Computed values

Crystal	Symmetry	Case	Method	Result
Al3GaTe4	-	sheet	r²SCAN	E_f -0.40 eV atom⁻¹
SnSi7Ge8	F-43m	-	MACE-MPA-0 (machine-learned potential)	theoretical Vickers hardness (Hv, empirical model) 5.590 GPa; isotropic aggregate VP 5.372 km s⁻¹; isotropic aggregate VS 2.991 km s⁻¹; θD from the mean sound velocity 351.3 K